Computed values

crystal  symmetry  method  result
disodium cyanamide (Na2CN2)  C2/m  r2SCAN+rVV10  effective hole mass mh* along the direction of smallest mass 2.70 m_0; highest hole effective mass in any crystal direction 5.00 m_0; depth of the highest opposite-spin valence state below the valence band maximum 0.00 eV; energy separation to the next band at the valence band maximum 0.21 eV
HfO6Si2  C2/c  r2SCAN+rVV10  atomic volume 12.5 Å^3/atom